Pb5S4Te (11-20) (R-3m), d_slab = 8.6 Å; DFT (r2SCAN); VBM depth below vacuum: 4.9 eV